Calculated properties

DFT-PBEsol run on HfZrNbGeO8 [Pm] finished: DOS near E_F (about ±0.4 eV) = 0.223 states/eV per atom
LAK run on CdZnSeTe(112̄0) [P3m1, no. 156], 6.4 Å film finished: ionization energy = 5.74 eV